Calculated properties

| Compound | Theory | Remark | Result |
|---|---|---|---|
| the reaction cyclo[CH(O)CH2CHCHCHCH]* + O* → cyclo[CCH2CH(O)CHCHCH]* + OH* on Mo(110) | harmonic transition-state theory on r²SCAN+rVV10//rev-vdW-DF2 | the same calculation in rev-vdW-DF2 missed its lab check on barriers | log10 k_fwd (s⁻¹ per site, unit coverages) at 200 °C -2.9; log10 k_fwd (s⁻¹ per site, unit coverages) at 300 °C -0.1; log10 k_fwd (s⁻¹ per site, unit coverages) at 400 °C 1.9; log10 of the site-normalized backward rate constant in s⁻¹ at unit coverages, 300 °C 6.3 |
| HCl(a) + O(a) → OH(a) + Cl(a) on Rh(111) | harmonic transition-state theory on r²SCAN+rVV10//rev-vdW-DF2 | the same calculation in rev-vdW-DF2 missed its lab check on barriers; no saddle, as the path falls straight to the products; the slab's lower magnetic state isn't used | log10 k_fwd (s⁻¹ per site, unit coverages) at 200 °C 11.9; log10 k_fwd (s⁻¹ per site, unit coverages) at 300 °C 11.8; log10 k_fwd (s⁻¹ per site, unit coverages) at 400 °C 11.7; log10 of the site-normalized backward rate constant in s⁻¹ at unit coverages, 300 °C 1.4 |
| the reaction RuO(CH3)F3* + H* → RuOF3* + CH4* on Ru(0001) | harmonic transition-state theory on rev-vdW-DF2 | this method missed its lab check on barriers; a much lower path may exist; the saddle is mainly another motion than the bond's breaking | log10 k_fwd (s⁻¹ per site, unit coverages) at 200 °C -1.3; log10 k_fwd (s⁻¹ per site, unit coverages) at 300 °C 1.3; log10 k_fwd (s⁻¹ per site, unit coverages) at 400 °C 3.1; log10 of the site-normalized backward rate constant in s⁻¹ at unit coverages, 300 °C -0.9 |
| dissociation of adsorbed Zn(C2H5) into adsorbed Zn and C2H5 on the Ir(111) surface | harmonic transition-state theory on rev-vdW-DF2 | this method missed its lab check on barriers; no saddle, as the path falls straight to the products | log₁₀ of the forward rate constant k_f (s⁻¹) at 200 °C 9.4; log₁₀ of the forward rate constant k_f (s⁻¹) at 300 °C 9.7; log₁₀ of the forward rate constant k_f (s⁻¹) at 400 °C 9.8; log10 of the site-normalized backward rate constant in s⁻¹ at unit coverages, 300 °C 8.8 |